First-principles data

* Ru3Al2Si3 (P-1): r2SCAN stiffness coefficient c44 123 GPa, stiffness coefficient c55 128 GPa, stiffness coefficient c66 133 GPa, stiffness coefficient c14 5.9 GPa, stiffness coefficient c15 -1.1 GPa, stiffness coefficient c16 9.1 GPa
* hexagonal WRu7 (P-6m2): r2SCAN stiffness coefficient c11 587 GPa, stiffness coefficient c12 204 GPa, stiffness coefficient c13 196 GPa, stiffness coefficient c33 664 GPa, stiffness coefficient c44 192 GPa
* orthorhombic CsIO3 (cesium iodate) (Pmn2_1): r2SCAN ΔE(VB1–VB2) 0.51 eV
* trigonal KCuHgF6 (P312): r2SCAN effective DOS Nv (T = 300 K) 1.1e+21 cm⁻³, valence-band separation Ev1 − Ev2 within the VBM spin channel 0.00 eV, E_VBM − E_VBM(opposite spin) 0.07 eV